Calculated properties

r2SCAN run on cubic yttria, hydrogen-hydrogen pair (Hᵢ–Hᵢ), charge 0, C1 symmetry, atom: the defect's H nearest to O, with 1 O and 3 Y as neighbours (remark: the structure may be metastable in r2SCAN) finished: highest single-atom vibrational wavenumber with all other atoms frozen = 3312 cm^-1, Einstein wavenumber along the intermediate principal axis (all other atoms fixed) = 909 cm^-1, Einstein wavenumber along the softest principal axis (all other atoms fixed) = 749 cm^-1
r2SCAN run on 4H-silicon carbide in P6₃mc, oxygen-beryllium pair (Oᵢ–Be_Si), 4H polytype, charge -1, Cs symmetry, atom: the defect's Be, with 1 O and 3 C as neighbours finished: highest single-atom vibrational wavenumber with all other atoms frozen = 634 cm^-1, Einstein wavenumber along the intermediate principal axis (all other atoms fixed) = 572 cm^-1, Einstein wavenumber along the softest principal axis (all other atoms fixed) = 489 cm^-1
RPBE at r²SCAN's lattice run on cubic aluminum arsenide, silicon replacing aluminum (Si_Al), charge +1, Td symmetry, atom: the defect's Si, with 4 As as neighbours finished: highest single-atom vibrational wavenumber in a 64-site cell with one k-point and all other atoms frozen = 343 cm^-1
r2SCAN run on wurtzite aluminum nitride, silicon-hafnium pair (Si_Al–Hf_Al), charge 0, C1 symmetry, atom: the defect's Si, with 4 N as neighbours finished: highest single-atom vibrational wavenumber with all other atoms frozen = 514 cm^-1, Einstein wavenumber along the intermediate principal axis (all other atoms fixed) = 486 cm^-1, Einstein wavenumber along the softest principal axis (all other atoms fixed) = 350 cm^-1
r2SCAN run on wurtzite GaN in P63mc, Ca on Ga's site next to P on N's site, charge 0, C3v symmetry, atom: the defect's P, with 3 Ga and 1 Ca as neighbours finished: highest single-atom vibrational wavenumber with all other atoms frozen = 421 cm^-1, Einstein wavenumber along the intermediate principal axis (all other atoms fixed) = 418 cm^-1, Einstein wavenumber along the softest principal axis (all other atoms fixed) = 318 cm^-1
r2SCAN run on rutile germania in P4₂/mnm, vacancy-nitrogen pair (V_O–N_O), charge -1, C1 symmetry, atom: the defect's N, with 3 Ge as neighbours finished: highest single-atom vibrational wavenumber with all other atoms frozen = 914 cm^-1, Einstein wavenumber along the intermediate principal axis (all other atoms fixed) = 780 cm^-1, Einstein wavenumber along the softest principal axis (all other atoms fixed) = 357 cm^-1
HSE06 at r²SCAN's lattice run on diamond cubic silicon in Fd3̄m, lithium-tin pair (Liᵢ–Sn_Si), charge +1, C2v symmetry, atom: the defect's Li, with 9 Si and 1 Sn as neighbours finished: highest single-atom vibrational wavenumber in a 64-site cell with one k-point and all other atoms frozen = 403 cm^-1
PBEsol at r²SCAN's lattice run on β-Ga2O3 in C2/m, P on O's site, charge +1, at a 3-fold site of O, Cs symmetry, atom: the defect's P, with 1 O and 3 Ga as neighbours finished: highest single-atom vibrational wavenumber with all other atoms frozen = 470 cm^-1